Simulation summary

compound  space group  system  functional  remark  result
FeCoSi4  R-3m, No. 166  -1.2% (0001) biaxial strain  DFT (PBE)  doubtful  energy relative to the unstrained cell 2.835 meV/atom
TiW  Cmmm, No. 65  +3% (010) biaxial strain  EAM (force field)  -  energy relative to the unstrained cell 31.97 meV/atom; mean in-plane stress, positive in tension 9.652 GPa
Ba3Ti2SnO9  Cmmm, No. 65  ε_[100] = +2.4%, uniaxial  rigid-ion Morse (force field)  -  energy relative to the unstrained cell 5.454 meV/atom; uniaxial stress, positive in tension 5.418 GPa
SiGe9  Imm2  -1.5% biaxial strain in the (100) plane, other dimensions held  SevenNet-l3i5 (machine-learned potential)  -  energy relative to the unstrained cell 5.212 meV/atom; mean in-plane stress, positive in tension -2.485 GPa
Cu3V2Sb4  P63/mmc, No. 194  under uniaxial strain of -2.25% in the [1-100] direction, other dimensions fixed  SevenNet-0 (machine-learned potential)  -  energy relative to the unstrained cell 4.999 meV/atom; uniaxial stress, positive in tension -3.925 GPa
AgBiCr2O8  I-4, No. 82  +5.4% shear, axes [100] and [001]  DFT (PBEsol)  -  energy relative to the unstrained cell 3.160 meV/atom; shear stress 1.515 GPa
Mo2Sn3S10  C2/m, No. 12  ε_[010] = +2.4%, uniaxial  rev-vdW-DF2  -  energy relative to the unstrained cell 4.070 meV/atom; uniaxial stress, positive in tension 2.642 GPa
PbZrO3  Amm2  +1% biaxial strain in the (001) plane  PET-MAD-S 1.6 (machine-learned potential)  -  energy relative to the unstrained cell 2.452 meV/atom; mean in-plane stress, positive in tension 2.662 GPa
Ta3NbWMo3  Cmm2, No. 35  (001) in-plane biaxial strain of +1%, no out-of-plane cell relaxation  PET-OMAD-S (machine-learned potential)  -  energy relative to the unstrained cell 4.560 meV/atom; mean in-plane stress, positive in tension 4.401 GPa
Pb3Si5  Pmm2  +2% biaxial strain in the (001) plane  r²SCAN+rVV10  doubtful  energy relative to the unstrained cell 5.295 meV/atom
SiC  P63mc, No. 186  -1% (0001) biaxial strain  PET-OMat-S (machine-learned potential)  -  energy relative to the unstrained cell 3.868 meV/atom; mean in-plane stress, positive in tension -6.035 GPa
SiSn  Pmma, No. 51  -0.8% (001) biaxial strain  DFT-LDA  -  energy relative to the unstrained cell 1.015 meV/atom; mean in-plane stress, positive in tension -0.725 GPa